- MnFe3Al2 [P-3m1]: SevenNet-l3i5 (machine-learned potential) (remark: without LO-TO splitting) top zone-centre optical mode 394 1/cm
- tetragonal Ga6PdBa [P4/mmm]: PET-OMAD-S (machine-learned potential) (remark: without LO-TO splitting) top zone-centre optical mode 215 1/cm
- monoclinic C8H8N2O2 [C2/c], pressurized to 4.5 GPa: HSE06+D3(BJ) (remark: without LO-TO splitting) top zone-centre optical mode 3278 1/cm
- cubic ReNiSr2O6 [Fm-3m]: PET-OMat-S (machine-learned potential) (remark: without LO-TO splitting) top zone-centre optical mode 796 1/cm